Computed values

crystalline GeI4, molecular crystal, space group Pa-3, 8 formula units per primitive cell, hypothetical packing copied from the Si analogue; r2SCAN+rVV10//rev-vdW-DF2 (remark: the same calculation in rev-vdW-DF2 missed its lab check on differences between like compounds); static sublimation energy (no vibrations) 80.9 kJ/mol; sublimation enthalpy at 298 K 76.0 kJ/mol
solid W(iPr-guan)(C3H7N)Cl3 (C3H7N has SMILES CC(C)[N-2]), ordered representation of a disordered molecular crystal, in space group P-1, primitive cell containing 2 formula units; rev-vdW-DF2 (remark: this method missed its lab check on differences between like compounds; this functional's sublimation energies depend on the pseudopotentials); static sublimation energy (no vibrations) 140.0 kJ/mol; sublimation enthalpy at 298 K (estimated as the static energy minus 2RT) 135.0 kJ/mol; energy to separate the crystal into unrelaxed molecules 149.0 kJ/mol; energy change of a free molecule on relaxing from its shape in the crystal -9.0 kJ/mol
the sublimation Sn2(NEt2)2(Me)4Cl2(s) → Sn2(NEt2)2(Me)4Cl2(g), molecular crystal, space group C2/c, 4 formula units per primitive cell; r2SCAN+rVV10//rev-vdW-DF2 (remark: the same calculation in rev-vdW-DF2 missed its lab check on differences between like compounds); static sublimation energy (no vibrations) 151.5 kJ/mol; sublimation enthalpy at 298 K (estimated as the static energy minus 2RT) 146.6 kJ/mol
solid Ga(C8H14NO)(NMe2)2 (C8H14NO has SMILES CC([O-])=CC(C)=NC(C)C), molecular solid, P21/c, 4 f.u. per primitive cell; PBE0-D4//rev-vdW-DF2 (remark: the same calculation in rev-vdW-DF2 missed its lab check on differences between like compounds); static sublimation energy (no vibrations) 106.1 kJ/mol; sublimation enthalpy at 298 K (estimated as the static energy minus 2RT) 101.2 kJ/mol; D4 dispersion part of the static sublimation energy 113.7 kJ/mol
crystalline La(C5H5)3, molecules joined by long bonds, space group P21/c, 8 formula units per primitive cell, hypothetical packing copied from the Ho analogue; PBE0-D4//rev-vdW-DF2 (remark: the same calculation in rev-vdW-DF2 missed its lab check on differences between like compounds); static sublimation energy (no vibrations) 136.5 kJ/mol; sublimation enthalpy at 298 K (estimated as the static energy minus 2RT) 131.5 kJ/mol; D4 dispersion part of the static sublimation energy 114.9 kJ/mol
solid Fe(C7H7O)2 (C7H7O has SMILES CC([O-])=C1C=CC=C1), molecular solid, P21/c, 4 f.u. per primitive cell; r2SCAN-D4//rev-vdW-DF2 (remark: the same calculation in rev-vdW-DF2 missed its lab check on differences between like compounds); static sublimation energy (no vibrations) 122.8 kJ/mol; sublimation enthalpy at 298 K 116.2 kJ/mol; D4 dispersion part of the static sublimation energy 63.6 kJ/mol
the sublimation 2 Sm(C2H12B2N)3(s) → Sm2B12C12H72N6(g) (C2H12B2N has SMILES [BH3-][N+]([BH3-])(C)C), chain structure, space group P21/c, 4 formula units per primitive cell; rev-vdW-DF2 (remark: this method missed its lab check on differences between like compounds; this functional's sublimation energies depend on the pseudopotentials); static sublimation energy (no vibrations) 214.2 kJ/mol; sublimation enthalpy at 298 K (estimated as the static energy minus 2RT) 209.2 kJ/mol
sublimation 1/2 Zn2(C7H12NS2)4(s) → ZnC14H24N2S4(g) (C7H12NS2 has SMILES S=C([S-])N1CCCCCC1), molecular solid, P21/c, 2 f.u. per primitive cell; r2SCAN+rVV10//rev-vdW-DF2 (remark: the same calculation in rev-vdW-DF2 missed its lab check on differences between like compounds); static sublimation energy (no vibrations) 186.1 kJ/mol; sublimation enthalpy at 298 K (estimated as the static energy minus 2RT) 181.1 kJ/mol
solid Zn(C10H23B2N2)2 (C10H23B2N2 has SMILES CB1[C-](C)B(C)N(C(C)C)N1C(C)C), molecular crystal, space group P-1, 3 formula units per primitive cell, an ordered model of a disordered crystal; r2SCAN-D4//rev-vdW-DF2 (remark: the same calculation in rev-vdW-DF2 missed its lab check on differences between like compounds); static sublimation energy (no vibrations) 124.3 kJ/mol; sublimation enthalpy at 298 K (estimated as the static energy minus 2RT) 119.3 kJ/mol; D4 dispersion part of the static sublimation energy 90.5 kJ/mol
solid Zn(hfac)2, ordered representation of a disordered molecular crystal, in space group C2/c, primitive cell containing 4 formula units; r2SCAN+rVV10//rev-vdW-DF2 (remark: the same calculation in rev-vdW-DF2 missed its lab check on differences between like compounds); static sublimation energy (no vibrations) 137.4 kJ/mol; sublimation enthalpy at 298 K 131.6 kJ/mol
solid Pd(C8H11O2)2 (C8H11O2 has SMILES CC(=O)C1=C([O-])CCCC1), molecular crystal, space group Pbca, 4 formula units per primitive cell; rev-vdW-DF2 (remark: this method missed its lab check on differences between like compounds; this functional's sublimation energies depend on the pseudopotentials); static sublimation energy (no vibrations) 166.8 kJ/mol; sublimation enthalpy at 298 K (estimated as the static energy minus 2RT) 161.8 kJ/mol; energy to separate the crystal into unrelaxed molecules 169.3 kJ/mol; energy change of a free molecule on relaxing from its shape in the crystal -2.5 kJ/mol
crystalline SiCl4, hypothetical molecular crystal isostructural with its germanium counterpart, space group P21/c, 4 formula units per primitive cell; r2SCAN-D4//rev-vdW-DF2 (remark: the same calculation in rev-vdW-DF2 missed its lab check on differences between like compounds); static sublimation energy (no vibrations) 44.1 kJ/mol; sublimation enthalpy at 298 K 39.1 kJ/mol; D4 dispersion part of the static sublimation energy 30.6 kJ/mol
sublimation Ga2(NMe2)4(Me)2(s) → Ga2(NMe2)4(Me)2(g), ordered representation of a disordered molecular crystal, in space group P21/c, primitive cell containing 4 formula units; r2SCAN+rVV10//rev-vdW-DF2 (remark: the same calculation in rev-vdW-DF2 missed its lab check on differences between like compounds); static sublimation energy (no vibrations) 113.6 kJ/mol; sublimation enthalpy at 298 K 110.1 kJ/mol
solid Nb(NEt2)5, molecular crystal, space group P1, 3 formula units per primitive cell; r2SCAN-D4//rev-vdW-DF2 (remark: the same calculation in rev-vdW-DF2 missed its lab check on differences between like compounds); static sublimation energy (no vibrations) 120.9 kJ/mol; sublimation enthalpy at 298 K (estimated as the static energy minus 2RT) 116.0 kJ/mol; D4 dispersion part of the static sublimation energy 86.0 kJ/mol
solid Zn(tmeda)(C3H9SiTe)2 (C3H9SiTe has SMILES C[Si](C)(C)[Te-]), ordered representation of a disordered molecular crystal, in space group P21/c, primitive cell containing 4 formula units; r2SCAN-D4//rev-vdW-DF2 (remark: the same calculation in rev-vdW-DF2 missed its lab check on differences between like compounds); static sublimation energy (no vibrations) 127.9 kJ/mol; sublimation enthalpy at 298 K (estimated as the static energy minus 2RT) 122.9 kJ/mol; D4 dispersion part of the static sublimation energy 76.1 kJ/mol
sublimation 1/2 Zn2(C5H11N2)4(s) → ZnC10H22N4(g) (C5H11N2 has SMILES C=C(C)[N-]N(C)C), crystallizing as discrete molecules in P21, with Z = 2 for the primitive cell; r2SCAN+rVV10//rev-vdW-DF2 (remark: the same calculation in rev-vdW-DF2 missed its lab check on differences between like compounds); static sublimation energy (no vibrations) 162.6 kJ/mol; sublimation enthalpy at 298 K (estimated as the static energy minus 2RT) 157.7 kJ/mol